Computed values

Formula	Symmetry	System	Functional	Remark	Result
GdPdSb2	P4/nmm, #129	(101) surface plane, 8.0 Å thick	GGA-PBEsol	-	mean distance to the nearest neighbour 2.799 Å; distance between the film's outermost nuclei 7.557 Å; shortest distance between two atoms 2.585 Å
Ba3In2Ge2	Immm, #71	(100) surface plane, 6.7 Å thick	r²SCAN	-	mean distance to the nearest neighbour 3.023 Å; distance between the film's outermost nuclei 4.744 Å; shortest distance between two atoms 2.601 Å
SrSiV2O8	P-3, #147	(10-10) surface plane, 9.2 Å thick	HSE06	-	mean distance to the nearest neighbour 1.721 Å; distance between the film's outermost nuclei 11.21 Å; shortest distance between two atoms 1.556 Å
NaRhF6	Fm-3m	(001) surface, 8.3 Å film	r²SCAN	-	mean distance to the nearest neighbour 1.908 Å; distance between the film's outermost nuclei 8.013 Å; shortest distance between two atoms 1.812 Å
CaPtP	P-6m2, #187	(11-20) surface plane, 10.0 Å thick	r²SCAN	-	mean distance to the nearest neighbour 2.537 Å; distance between the film's outermost nuclei 8.486 Å; shortest distance between two atoms 2.279 Å
ScAu2Si	Cmcm, #63	(110) surface plane, 11.1 Å thick	r²SCAN	-	mean distance to the nearest neighbour 2.584 Å; distance between the film's outermost nuclei 9.779 Å; shortest distance between two atoms 2.462 Å
Zr2NbIn	P4/mmm, #123	(110) surface plane, 5.0 Å thick	r²SCAN	-	mean distance to the nearest neighbour 2.832 Å; distance between the film's outermost nuclei 2.713 Å; shortest distance between two atoms 2.747 Å
ZrNi3Zn2	P-3m1, #164	(10-10) surface plane, 3.6 Å thick	r²SCAN	-	mean distance to the nearest neighbour 2.360 Å; distance between the film's outermost nuclei 2.596 Å; shortest distance between two atoms 2.293 Å
YScAgCu	P4mm, #99	(110) surface plane, 4.8 Å thick	r²SCAN	-	mean distance to the nearest neighbour 2.663 Å; distance between the film's outermost nuclei 2.606 Å; shortest distance between two atoms 2.556 Å
Nb5Te4	I4/m, #87	(101) surface plane, 6.8 Å thick	r²SCAN	-	mean distance to the nearest neighbour 2.744 Å; distance between the film's outermost nuclei 5.768 Å; shortest distance between two atoms 2.683 Å
WPt4Cu3	I4/mmm, #139	(100) surface plane, 3.9 Å thick	r²SCAN	-	mean distance to the nearest neighbour 2.507 Å; distance between the film's outermost nuclei 2.764 Å; shortest distance between two atoms 2.438 Å
Ca2Rh	Fm-3m	(111) surface, 3.9 Å film	r²SCAN	-	mean distance to the nearest neighbour 3.012 Å; distance between the film's outermost nuclei 2.180 Å; shortest distance between two atoms 3.012 Å
ZrNiGe	Pnma, #62	(010) surface plane, 7.7 Å thick	r²SCAN	-	mean distance to the nearest neighbour 2.437 Å; distance between the film's outermost nuclei 6.210 Å; shortest distance between two atoms 2.336 Å
Ta2NbAsP2	-	(010)-oriented slab, ~15 Å slab cut parallel to {10-10} of the hexagonal parent structure, with W occupying the outermost Ta sites	GGA-PBEsol	-	mean distance to the nearest neighbour 2.492 Å; height between the outermost atoms 13.52 Å; distance from a replaced site to the nearest atom of the rest of the film 2.381 Å
TiNbMnRu	F-43m, #216	(110) surface plane, 8.6 Å thick	r²SCAN	doubtful: a missing or small moment may come from starting with too little spin, or none	mean distance to the nearest neighbour 2.561 Å; distance between the film's outermost nuclei 6.515 Å; shortest distance between two atoms 2.448 Å
wolframite-type FeWO4	-	(001) surface plane, 7.4 Å thick	r²SCAN	-	mean distance to the nearest neighbour 1.826 Å; distance between the film's outermost nuclei 7.591 Å; shortest distance between two atoms 1.715 Å
Hf3ZrCo2	Pmc21, #26	(110) surface plane, 11.4 Å thick	GGA-PBEsol	-	mean distance to the nearest neighbour 2.495 Å; distance between the film's outermost nuclei 10.19 Å; shortest distance between two atoms 2.423 Å
RuIr2Co2	P-3m1, #164	(10-10) surface plane, 6.9 Å thick	GGA-PBEsol	-	mean distance to the nearest neighbour 2.448 Å; distance between the film's outermost nuclei 5.857 Å; shortest distance between two atoms 2.275 Å
Li	-	(0001)-oriented slab, roughly 15 Å in thickness, outermost Li sites occupied by Mn	GGA-PBEsol	-	mean distance to the nearest neighbour 2.865 Å; height between the outermost atoms 11.76 Å; distance from a replaced site to the nearest atom of the rest of the film 2.787 Å
AlB2N2P	I-4m2	(100) surface, 7.4 Å film	r²SCAN	-	mean distance to the nearest neighbour 1.695 Å; distance between the film's outermost nuclei 6.463 Å; shortest distance between two atoms 1.494 Å
tetragonal CsAuBr3 perovskite	I4/mmm	(100) surface, 7.6 Å film	r²SCAN	-	mean distance to the nearest neighbour 2.719 Å; distance between the film's outermost nuclei 7.194 Å; shortest distance between two atoms 2.411 Å
Sc2AsSe	R-3m, #166	(11-20) surface plane, 9.5 Å thick	r²SCAN	-	mean distance to the nearest neighbour 2.657 Å; distance between the film's outermost nuclei 7.998 Å; shortest distance between two atoms 2.562 Å
LaOAt	P4/nmm	sheet, 1 layer	HSE06+D3	-	mean distance to the nearest neighbour 2.780 Å; height between the outermost atoms 6.399 Å; lattice constant a 4.156 Å
YbFeGe	C2/m	(010) surface, 4.1 Å film	GGA-PBEsol	-	mean distance to the nearest neighbour 2.420 Å; distance between the film's outermost nuclei 2.307 Å; shortest distance between two atoms 2.203 Å
TiMo3	Cmmm, #65	(100) surface plane, 9.4 Å thick	r²SCAN	-	mean distance to the nearest neighbour 2.585 Å; distance between the film's outermost nuclei 8.082 Å; shortest distance between two atoms 2.451 Å
gamma-TeO2	P212121, #19	(100) surface plane, 10.7 Å thick	HSE06	-	mean distance to the nearest neighbour 1.860 Å; distance between the film's outermost nuclei 12.05 Å; shortest distance between two atoms 1.781 Å
FeIr2Rh	-	(100)-oriented slab, ~8 Å thick ({110} of the parent tetragonal lattice), outermost Fe replaced by Co	GGA-PBEsol	-	mean distance to the nearest neighbour 2.561 Å; height between the outermost atoms 5.509 Å; distance from a replaced site to the nearest atom of the rest of the film 2.550 Å
MgY2Te4	C2/m, #12	(010) surface plane, 6.4 Å thick	HSE06	-	mean distance to the nearest neighbour 2.875 Å; distance between the film's outermost nuclei 5.207 Å; shortest distance between two atoms 2.719 Å
ScSbO4	P21/c, #14	(001) surface plane, 13.2 Å thick	HSE06	-	mean distance to the nearest neighbour 1.958 Å; distance between the film's outermost nuclei 12.08 Å; shortest distance between two atoms 1.880 Å
Hf2Zr2SnS10	C2/m	sheet, 1 layer	r2SCAN+D3(BJ)	-	mean distance to the nearest neighbour 2.535 Å; height between the outermost atoms 3.218 Å; lattice constant a 3.657 Å; lattice constant b 31.77 Å
CuAuSn	F-43m, #216	(110) surface plane, 10.7 Å thick	r²SCAN	-	mean distance to the nearest neighbour 2.621 Å; distance between the film's outermost nuclei 8.783 Å; shortest distance between two atoms 2.583 Å
Sr3CaS4	P4/mmm	(110) surface, 5.9 Å film	HSE06	-	mean distance to the nearest neighbour 2.886 Å; distance between the film's outermost nuclei 3.031 Å; shortest distance between two atoms 2.758 Å